r2SCAN+rVV10 shifted to the HSE06 gap run on NH₄BH₄ in Pma2 finished: long-wavelength refractive index = 1.62, high-frequency dielectric constant = 2.61, refractive index at a wavelength of 589 nm = 1.63, birefringence Δn at long wavelengths = 0.009, birefringence at 589 nm = 0.009, V-number = 50